{"formula": "Si2CGe", "sg": "Cm", "case": "neutral silicon vacancy (site 8 of 8), 48-atom cell, from the pure elements", "xc": "PET-OMat-S (machine-learned potential)", "E_f [eV]": -0.55}
{"formula": "Sr2Ag4ZnSn3", "sg": "C222", "case": "Ba substituting for Sr, 1 in 6", "xc": "PBEsol", "substitution energy E_sub [eV]": -0.12}
{"formula": "(100)-oriented SrRhZn surface", "sg": "P4/nmm", "case": "11.2 Å film", "xc": "r2SCAN+rVV10+SOC", "γ_surf [J/m2]": 1.07}
{"formula": "(100)-oriented Fe2PdNi2 surface", "sg": "P4/mbm", "case": "13.5 Å film", "xc": "r²SCAN", "calculated energy band gap [eV]": 0.00}
{"formula": "Mo2AlC", "sg": "R3m", "xc": "LDA", "density of electronic states g(E) within roughly 0.2 eV on either side of the Fermi level [states/eV per atom]": 0.538, "Fermi velocity averaged over the Fermi surface [10⁵ m/s]": 4.367}
{"formula": "(010)-oriented Zr2Mo3Si4 surface", "sg": "P21/c", "case": "6.7 Å film", "xc": "MACE-MPA-0 (machine-learned potential)", "γ_surf [J/m2]": 2.38}
{"formula": "Ca2Pd3Al4Ge", "sg": "P-4m2", "xc": "r²SCAN", "ΔHf [eV atom⁻¹]": -0.70}
{"formula": "VSn2Se6", "sg": "R-3", "case": "ultrathin sheet, 1 layer", "xc": "r²SCAN", "remark": "not the ground state; doubtful: it includes the strain energy of another functional's geometry", "ΔHf [eV atom⁻¹]": -0.46}
{"formula": "PtTa2S6", "sg": "C2/m", "case": "As substituting for S (site 1 of 3), 1 in 18", "xc": "r²SCAN", "density of electronic states g(E) within roughly 0.4 eV on either side of the Fermi level [states/eV per atom]": 0.134}
{"formula": "Y3Ru2In", "sg": "P4/mmm", "xc": "PBEsol", "density of electronic states g(E) within roughly 0.2 eV on either side of the Fermi level [states/eV per atom]": 0.525, "G_Hill [GPa]": 41.22, "aggregate Young's modulus Y (VRH) [GPa]": 108.1, "elastic stiffness coefficient c11 [GPa]": 173.2, "elastic stiffness coefficient c12 [GPa]": 53.41, "elastic stiffness coefficient c13 [GPa]": 73.20}
{"formula": "(100)-oriented Y5CS5 surface", "sg": "C2/m", "case": "5.7 Å film", "xc": "r²SCAN", "density of electronic states g(E) within roughly 0.2 eV on either side of the Fermi level [states/eV per atom]": 0.289}
{"formula": "(100)-oriented Mg3Zn2 surface", "sg": "Immm", "case": "6.6 Å film", "xc": "LDA", "remark": "doubtful", "density of electronic states g(E) within roughly 0.2 eV on either side of the Fermi level [states/eV per atom]": 0.436}
{"formula": "Ag2Al6As3PTe4", "sg": "Fmm2", "xc": "HSE06", "reciprocal of the direction-averaged inverse hole effective mass [m_e]": 0.647, "enthalpy of mixing ΔH_mix from the P-4m2 end members AgAl3As2Te2 and AgAl3P2Te2 [meV per atom]": 0.883}
{"formula": "(010)-oriented Cu2HgGeSTe3 surface", "sg": "Cm", "case": "4.2 Å film", "xc": "r²SCAN", "E_vac − E_CBM [eV]": 4.47}
{"formula": "MgLa2GeO6", "sg": "R-3", "case": "Ta substituting for Mg, 1 in 4", "xc": "PBEsol", "total spin moment ms of the cell [Bohr magnetons]": 3, "maximum atom-resolved spin moment [Bohr magnetons]": 0.965}
{"formula": "La6GeAs3S2", "sg": "P-1", "xc": "r²SCAN", "unit-cell parameter a [Å]": 4.334, "unit-cell edge length b [Å]": 8.655, "unit-cell parameter c [Å]": 9.669}
{"formula": "ZrMoSe4", "sg": "Cm", "xc": "HSE03", "calculated energy band gap [eV]": 0.33}
{"formula": "AlB7Sb8", "sg": "Imm2", "xc": "PBEsol", "remark": "doubtful: the gap is so narrow that the bands may be inverted", "effective mass of electrons [m_e]": 0.23}
{"formula": "(110)-oriented orthorhombic ruthenium diboride surface", "case": "7.3 Å film", "xc": "MS0", "density of electronic states g(E) within roughly 0.2 eV on either side of the Fermi level [states/eV per atom]": 0.339}
{"formula": "PtIn2", "sg": "Fm-3m", "case": "indium-site hafnium, 1 in 16", "xc": "SG4", "remark": "doubtful", "substitution energy E_sub [eV]": -0.55}
{"formula": "(11-20)-oriented ScTlGeCl6 surface", "sg": "P312", "case": "10.0 Å film", "xc": "HSE06", "calculated lowest direct band-gap energy E_dir [eV]": 4.385}
{"formula": "InAl4P4Sb", "sg": "R3m", "case": "neutral phosphorus vacancy (site 4 of 4), 40-atom cell", "xc": "rev-vdW-DF2", "remark": "doubtful: the moment doesn't fit the electron count, so bands are partly filled on this k-mesh", "total spin moment ms of the cell [Bohr magnetons]": 0.779, "maximum atom-resolved spin moment [Bohr magnetons]": 0.043}
{"formula": "Ag2CdP2S6", "case": "neutral phosphorus-on-sulfur antisite in a sheet, 33-atom cell", "xc": "vdW-DF2", "remark": "doubtful", "ionization energy [eV]": 6.01}
{"formula": "PdPt3In4", "sg": "Im-3m", "xc": "HSE06", "V/N [Å³ per atom]": 17.6}
{"formula": "Co4ZnGa3", "sg": "P4/mmm", "case": "neutral zinc vacancy, 32-atom cell", "xc": "HSE06", "remark": "doubtful: the average over energy may be far from the value at the Fermi level itself, and can even change the other way", "density of electronic states g(E) within roughly 0.4 eV on either side of the Fermi level [states/eV per atom]": 0.252}
{"formula": "GaAl2Sb3", "sg": "P2", "case": "gallium-site zinc, 1 in 4", "xc": "HSE06", "calculated largest gap near EF [eV]": 1.157, "calculated E_LUMO − E_HOMO [eV]": 0.000}
{"formula": "Hf4SnGe", "sg": "P4/mcc", "xc": "HSE03", "density of electronic states g(E) within roughly 0.4 eV on either side of the Fermi level [states/eV per atom]": 0.342}
{"formula": "Al2NP", "sg": "R3m", "xc": "r2SCAN+D3(BJ)", "unit-cell parameter a [Å]": 3.441, "unit-cell parameter c [Å]": 17.32}
{"formula": "(11-20)-oriented Sc4Pd2NiZn surface", "sg": "R-3m", "case": "6.9 Å film", "xc": "r²SCAN", "work function φ [eV]": 3.54}
{"formula": "YPt2Cu", "sg": "I4/mmm", "case": "yttrium-site lutetium, 1 in 8", "xc": "HISS", "density of electronic states g(E) within roughly 0.4 eV on either side of the Fermi level [states/eV per atom]": 0.256}
{"formula": "HgAs2", "sg": "P-3m1", "xc": "PET-OMAD-S+D3(BJ) (machine-learned potential)", "bulk modulus B [GPa]": 49}
{"formula": "ZnHfO3", "sg": "R3c", "xc": "MS2", "remark": "doubtful: it includes the strain energy of another functional's geometry", "ΔHf [eV atom⁻¹]": -2.59}